Task: estimate the PBE result for a neutral missing O atom (site 3 of 4) in GeTi<sub>2</sub>VO<sub>8</sub> [Cmm2] (24-atom host supercell) (remark: doubtful: the moment doesn't fit the electron count, so bands are partly filled on this k-mesh).
Answer: net spin magnetic moment per cell 3.718 μB and largest single-site spin moment (m<sub>max</sub>) 1.466 μB

Q: What does optB88-vdW give for a neutral missing Br atom in wurtzite LiBr [P6<sub>3</sub>mc] (36-atom host supercell)?
A: The net spin magnetic moment per cell is 1.001 μB and the largest single-site spin moment (m<sub>max</sub>) is 0.027 μB.

Q: What does r²SCAN give for a Fe-on-Si substitution (site 1 of 2) in ScSi<sub>2</sub>NbO<sub>8</sub> [I-4m2] (1-in-6 replacement)?
A: The net spin magnetic moment per cell is 4 μB and the largest single-site spin moment (m<sub>max</sub>) is 3.198 μB.

Task: estimate the PBE result for a neutral missing Cd atom (site 4 of 4) in Cd<sub>4</sub>Zn<sub>2</sub>S<sub>3</sub>Se<sub>3</sub> [P3m1] (36-atom host supercell) (remark: doubtful: the moment doesn't fit the electron count, so bands are partly filled on this k-mesh).
Answer: net spin magnetic moment per cell 1.112 μB and largest single-site spin moment (m<sub>max</sub>) 0.156 μB

Q: What does PBEsol give for a Ga-on-Zn substitution in cubic perovskite KZnF<sub>3</sub> (25% Ga doping) (remark: doubtful)?
A: The net spin magnetic moment per cell is 0.406 μB and the largest single-site spin moment (m<sub>max</sub>) is 0.141 μB.

Q: What does LDA give for a neutral missing Mo atom (site 1 of 2) in ordered W<sub>0.25</sub>Mo<sub>0.75</sub>Se<sub>2</sub> [P-6m2] (36-atom host supercell) (remark: doubtful: the moment doesn't fit the electron count, so bands are partly filled on this k-mesh)?
A: The net spin magnetic moment per cell is 0.698 μB and the largest single-site spin moment (m<sub>max</sub>) is 0.141 μB.

Q: What does PBEsol give for a neutral missing N atom (next to 3 Al and 1 Ga) in ordered Ga<sub>0.5</sub>Al<sub>0.5</sub>N [R3m] (28-atom host supercell)?
A: The net spin magnetic moment per cell is 0.926 μB and the largest single-site spin moment (m<sub>max</sub>) is 0.051 μB.

Task: estimate the HSE06 result for indium replacing cadmium in CdPbI4 [P3m1, trigonal] (site fraction 1/4) (remark: doubtful).
Answer: net spin magnetic moment per cell 0.500 μB and largest single-site spin moment (m<sub>max</sub>) 0.167 μB

Q: What does PBE+D4 give for a neutral Ga vacancy in LuIn2GaO6 [R3] (40-atom cell)?
A: The net spin magnetic moment per cell is 2.999 μB and the largest single-site spin moment (m<sub>max</sub>) is 0.325 μB.

Q: What does PBE give for a neutral missing H atom in H<sub>2</sub>NiSO<sub>5</sub> [C2/c] (36-atom host supercell)?
A: The net spin magnetic moment per cell is 7.003 μB and the largest single-site spin moment (m<sub>max</sub>) is 1.618 μB.

Task: estimate the PBE+D3 result for a neutral missing Ga atom in ordered Ga<sub>0.5</sub>Al<sub>0.5</sub>P [P3m1] (36-atom host supercell).
Answer: net spin magnetic moment per cell 1.072 μB and largest single-site spin moment (m<sub>max</sub>) 0.145 μB

Task: estimate the LDA result for a Te-on-Br substitution in CsCl-type CsBr [Pm-3m] (1-in-16 replacement).
Answer: net spin magnetic moment per cell 1 μB and largest single-site spin moment (m<sub>max</sub>) 0.791 μB

Q: What does WC give for a Ga-on-Ge substitution (4-fold site) in SnGe<sub>4</sub>SiN<sub>8</sub> [C2/m] (1-in-8 replacement) (remark: doubtful: the moment doesn't fit the electron count, so bands are partly filled on this k-mesh)?
A: The net spin magnetic moment per cell is 0.871 μB and the largest single-site spin moment (m<sub>max</sub>) is 0.045 μB.

Q: What does PBEsol give for a Co-on-Cu substitution in SrCu<sub>2</sub>O<sub>2</sub> [I4<sub>1</sub>/amd] (25% Co doping)?
A: The net spin magnetic moment per cell is 2 μB and the largest single-site spin moment (m<sub>max</sub>) is 1.771 μB.

Task: estimate the r²SCAN result for a neutral Na vacancy (site 2 of 2) in Na2TaNbO6 [R3] (40-atom cell) (remark: doubtful).
Answer: net spin magnetic moment per cell 0.000 μB and largest single-site spin moment (m<sub>max</sub>) 0.000 μB

Task: estimate the r²SCAN result for an I-on-Se substitution (site 2 of 3) in a sheet of W<sub>2</sub>Mo<sub>2</sub>S<sub>5</sub>Se<sub>3</sub> (16.7% I doping).
Answer: net spin magnetic moment per cell 1 μB and largest single-site spin moment (m<sub>max</sub>) 0.720 μB

Task: estimate the HSE06 result for Cu substituting for Zn in wurtzite ZnSe [P63mc] (under +2% of biaxial strain in the (0001) plane, 8.33% Cu) (remark: doubtful).
Answer: net spin magnetic moment per cell 0.500 μB and largest single-site spin moment (m<sub>max</sub>) 0.121 μB

Task: estimate the r²SCAN result for a Zn-on-Al substitution in Ga<sub>5</sub>AlP<sub>6</sub> [P3m1] (1-in-4 replacement) (remark: doubtful).
Answer: net spin magnetic moment per cell 0.333 μB and largest single-site spin moment (m<sub>max</sub>) 0.030 μB

Q: What does r²SCAN give for a neutral Si vacancy in HfZrSi2O8 [C2/m] (36-atom cell)?
A: The net spin magnetic moment per cell is 4 μB and the largest single-site spin moment (m<sub>max</sub>) is 1.618 μB.

Task: estimate the LAK result for a neutral missing Mg atom (site 1 of 2) in Mg<sub>2</sub>ZnO<sub>3</sub> [P-1] (24-atom host supercell).
Answer: net spin magnetic moment per cell 2 μB and largest single-site spin moment (m<sub>max</sub>) 0.295 μB

Q: What does PBEsol give for a neutral interstitial Cu atom in beta-K<sub>2</sub>CO<sub>3</sub> [C2/c] (36-atom host supercell)?
A: The net spin magnetic moment per cell is 1 μB.

Q: What does PBEsol give for Nd substituting for La in La2BiO2 [I4/mmm] (1 in 10)?
A: The net spin magnetic moment per cell is 3.063 μB and the largest single-site spin moment (m<sub>max</sub>) is 2.897 μB.

Q: What does AM05 give for a neutral interstitial Li atom in cubic perovskite KMgF<sub>3</sub> (40-atom host supercell) (remark: doubtful)?
A: The net spin magnetic moment per cell is 0.244 μB and the largest single-site spin moment (m<sub>max</sub>) is 0.008 μB.

Task: estimate the optB88-vdW result for a neutral missing Hf atom (6-fold site) in Ba<sub>2</sub>Hf<sub>7</sub>O<sub>16</sub> [R-3] (25-atom host supercell).
Answer: net spin magnetic moment per cell 4 μB and largest single-site spin moment (m<sub>max</sub>) 0.507 μB